{"compound": "Mg4ScSe5", "space_group": "I4/mmm", "system": "(001) face, thickness t = 13.7 Å", "method": "HSE06", "workfunction [eV]": 2.70}